hexagonal Ca2ZrO3 (#194), (20-23) slab by DFT (r2SCAN) (remark: may be polar) → γ_surf 1.24 J/m²